Simulation summary

We ran SevenNet-0 (machine-learned potential) on Al2Lu6O [Fm-3m, cubic] and found that its shear modulus (Hill average) is 12.26 GPa, its Young's modulus (Hill average) is 34.25 GPa, its elastic constant C11 is 68.68 GPa, its elastic constant C12 is 48.20 GPa, its elastic constant C44 is 13.84 GPa and its Poisson's ratio (Hill average) is 0.396. When Pd8Co [I4/mmm, tetragonal] is calculated with PET-OMat-S (machine-learned potential), the shear modulus (Hill average) is 51.04 GPa, the Young's modulus (Hill average) is 138.2 GPa, the elastic constant C11 is 246.9 GPa, the elastic constant C12 is 87.66 GPa, the elastic constant C13 is 139.3 GPa and the elastic constant C33 is 193.8 GPa. When ZnCd2MgTe4 [Amm2, orthorhombic] is calculated with PET-OMat-S (machine-learned potential), the shear modulus (Hill average) is 14.33 GPa, the Young's modulus (Hill average) is 37.94 GPa, the Poisson's ratio (Hill average) is 0.324, the longitudinal speed of sound in a polycrystal is 3.308 km/s, the transverse speed of sound in a polycrystal is 1.690 km/s and the elastic Debye temperature is 173.8 K. When AgNiPt8 [P2/m, monoclinic] is calculated with EAM (force field), the shear modulus (Hill average) is 65.64 GPa, the Young's modulus (Hill average) is 181.3 GPa, the highest zone-centre vibration of the computed cell is 218.4 cm⁻¹, the energy of mixing from Pt4Ni and Pt4Ag in the R-3m structure is 19.95 meV/atom, the Poisson's ratio (Hill average) is 0.381 and the longitudinal speed of sound in a polycrystal is 4.189 km/s. When Ru3NbTa [Cmcm, orthorhombic] is calculated with PET-OMat-S (machine-learned potential), the shear modulus (Hill average) is 68.71 GPa, the Young's modulus (Hill average) is 186.7 GPa, the highest zone-centre vibration of the computed cell is 251.1 cm⁻¹, the energy of mixing from Ta2Ru3 and Nb2Ru3 in the I4/mmm structure is 0.814 meV/atom, the Poisson's ratio (Hill average) is 0.359 and the longitudinal speed of sound in a polycrystal is 5.094 km/s. We ran PET-OMAD-S (machine-learned potential) on LaAl2Ca [Fm-3m, cubic] and found that its shear modulus (Hill average) is 26.19 GPa, its Young's modulus (Hill average) is 66.36 GPa, its elastic constant C11 is 62.24 GPa, its elastic constant C12 is 40.09 GPa, its elastic constant C44 is 46.00 GPa and its Poisson's ratio (Hill average) is 0.267. We ran PBEsol on Co2LuLaSi2 [Imma, orthorhombic] and found that its shear modulus (Hill average) is 34.70 GPa, its Young's modulus (Hill average) is 88.52 GPa, its highest zone-centre vibration of the computed cell is 385.1 cm⁻¹, its Poisson's ratio (Hill average) is 0.276, its longitudinal speed of sound in a polycrystal is 3.826 km/s and its transverse speed of sound in a polycrystal is 2.130 km/s. When GaPd2La [R-3m, rhombohedral] is calculated with MACE-MPA-0 (machine-learned potential), the shear modulus (Hill average) is 26.57 GPa, the Young's modulus (Hill average) is 71.53 GPa, the elastic constant C11 is 126.1 GPa, the elastic constant C12 is 63.32 GPa, the elastic constant C13 is 55.49 GPa and the elastic constant C33 is 102.2 GPa.